Calculated properties

HgIn4As4Se (space group R3m) by r2SCAN → formation energy -0.4 eV per atom
SnPO3F (space group P21/c) by r²SCAN+rVV10 → formation energy -2.3 eV per atom
SrCaYBiO6 (space group P-1) by r2SCAN → formation energy -2.7 eV per atom
AgGa3As2Te2 (space group P-4m2) by r²SCAN+rVV10 → formation energy -0.3 eV per atom
CuSi23O48 (space group P1) by r2SCAN → formation energy -2.8 eV per atom
Ba3Ga3TaSi2O14 (space group P321) by HSE06 → formation energy -2.8 eV per atom
SrRuGe (space group P4/nmm) by r²SCAN+rVV10 → formation energy -0.5 eV per atom
Th5Ge3 (space group P6_3/mcm) by r²SCAN+rVV10 → formation energy -0.7 eV per atom
ordered ZnSn0.5Si0.5N2 (space group Pmn2_1) by r²SCAN+rVV10 → formation energy -0.6 eV per atom
Pd5AlTe (space group P4/mmm) by r2SCAN → formation energy -0.5 eV per atom
NiTa2O6 (space group P-1) by r²SCAN+U → formation energy -2.7 eV per atom
ZnZrNb2O8 (space group P2/c) by r2SCAN → formation energy -2.9 eV per atom
LaW4O12 (space group Im-3m) by PBEsol → formation energy -2.5 eV per atom
Co3NiSi8 (space group Pm-3m) by r2SCAN → formation energy -0.4 eV per atom
Rb2Ti4O9 (space group C2/m) by r²SCAN+U → formation energy -3.1 eV per atom
2H-MoS2 (space group P6_3/mmc) by r²SCAN+D4 → formation energy -1.0 eV per atom; vs observed: formation enthalpy -65.8 kcal/mol (298 K, crystalline, fluorine bomb calorimetry)
Si2Se (space group Cmcm) by r²SCAN+D4 → formation energy -0.2 eV per atom
AcMg4Ga2 (space group Cmmm) by r2SCAN → formation energy -0.4 eV per atom
Ga3AsS3 (space group Cm) by r²SCAN+rVV10 → formation energy -0.7 eV per atom
La2NiS (space group C2/m) by r²SCAN+rVV10 → formation energy -1.2 eV per atom
Mg4Mo2O9 (space group C2/c) by r²SCAN+U → formation energy -2.5 eV per atom
Sn2Te2Se (space group Pnma) by HSEsol → formation energy -0.3 eV per atom
ordered CdTe0.25Se0.75 (space group Pmm2) by r2SCAN → formation energy -0.7 eV per atom
BaSrInNbO6 (space group F-43m) by r2SCAN → formation energy -2.9 eV per atom
LaIr2Ga3 (space group Cmcm) by r2SCAN → formation energy -0.7 eV per atom
ordered YTe0.5Se0.5 (space group R3m) by r2SCAN → formation energy -1.7 eV per atom
AgIn2SbTe2 (space group I-4m2) by r²SCAN+rVV10 → formation energy -0.3 eV per atom
RhAsPo (space group P2_13) by r2SCAN → formation energy -0.4 eV per atom
DyZrPd6 (space group Fm-3m) by r2SCAN → formation energy -0.9 eV per atom
Ag (space group Fm-3m) by r²SCAN+rVV10 → formation energy 0.0 eV per atom
BaGe3 (space group I4/mmm), no spin by r2SCAN → formation energy -0.3 eV per atom
CuAlP2Se6 (space group P312) by r²SCAN+rVV10 → formation energy -0.4 eV per atom